When Sb₄N₃F₃ (C2/m, no. 12) (at 3 GPa) is calculated with PET-MAD-S 1.6 (machine-learned potential), the volume per atom is 14.8 Å^3/atom. When TiMoN (I4₁md, no. 109) (biaxially strained by +1.6% in the (001) plane) is calculated with MS2, the electronic DOS in a window of about ±0.2 eV centered on the Fermi energy is 0.808 states/eV per atom. When Na₂BaNBr (P4/mmm, no. 123) (at the lattice parameters of Na₂BaNI) is calculated with PET-OMat-S (machine-learned potential), the second-order elastic constant C44 is 16.77 GPa. We ran RPBE on cubic spinel cadmium indium oxide (biaxially strained by +2.25% in the (110) plane, cell otherwise fixed) and found that its theoretical minimum vertical band gap is 0.893 eV. When B₂NP (R3m, no. 160) (biaxially strained by +2% in the (0001) plane) is calculated with DFT-PBE, the volume per atom is 9.2 Å^3/atom. We ran DFT-PBE on MnFeCoNi (Amm2) (remark: doubtful) and found that its electronic DOS in a window of about ±0.2 eV centered on the Fermi energy is 0.938 states/eV per atom. We ran DFT (r2SCAN) on KGdO₂ (R3̄m, no. 166) (remark: without LO-TO splitting) and found that its highest optical phonon frequency at Γ is 466 cm-1. When Ta₆C₂N (P312, no. 149) (biaxially strained by -1.5% in the (0001) plane) is calculated with DFT-PBE, the volume per atom is 13.5 Å^3/atom. When H (I4/mmm) (+2.4% uniaxial strain along [001], other dimensions held) is calculated with hybrid DFT (HSE06), the theoretical E_g is 10.44 eV. In experiments on unstrained H2 (solid, P63/mmc), the band gap is 15.0 eV (solid molecular hydrogen). We ran DFT-PBEsol on ordered Sc₀.₅In₀.₅N (Fd3̄m, no. 227) and found that its directionally averaged hole effective mass (harmonic mean) is 0.627 m0, its G_VRH is 109.8 GPa, its Hill-averaged Young's modulus is 277.7 GPa, its maximum phonon frequency at Γ (simulation cell) is 585.8 cm-1, its configurational energy (R3̄m ordering taken as zero) is 3.598 meV atom⁻¹ and its ν (Hill average) is 0.264. We ran DFT-PBE on ZrPtSi2 (Pmc21) (+2% uniaxial strain along [010]) and found that its electronic DOS in a window of about ±0.2 eV centered on the Fermi energy is 0.486 states/eV per atom. We ran LAK on Mo₃C (Pnma, no. 62) and found that its electronic DOS in a window of about ±0.4 eV centered on the Fermi energy is 0.522 states/eV per atom.